First-principles data

Crystal & Space group & Functional & Result \\
\hline
TiMoAs2 & P21/m & r2SCAN meta-GGA & bulk elastic modulus 144 GPa \\
Ho3Rh2In4 & P-6 & r2SCAN+rVV10 & mass per unit volume 9.85 g cm⁻³; energy relative to competing phases -22 meV/atom; DOS(EF) 0.57 per eV per atom \\